Calculated properties

compound  system  functional  remark  result
the gas-phase abstraction SiH(CH3)3 + CH3 → SiH(CH2)(CH3)2 + CH4  -  PW6B95-D3(BJ)//ωB97X-D3(BJ)  -  ΔH<sub>r</sub>(T = 298 K) -17.7 kJ/mol
amorphous In-Ga-Zn oxide (In:Ga:Zn = 2:3:1)  O atom (of those within 4 Å) whose 1s level changes most at interstitial H (charge -1)  r2SCAN  such values missed their lab check; a learned potential made the glass; some sites aren't minima in HSE06; some sites include a lasting rearrangement of the glass; most sites probably have a lower form  absolute value of C_Q(¹⁷O), averaged over the 11 sites with 1 In + 2 Ga coordination 5.07 MHz; ⟨abs(C_Q)⟩ of ¹⁷O over 3 sites bonded to 1 In, 1 Ga and 1 Zn 5.24 MHz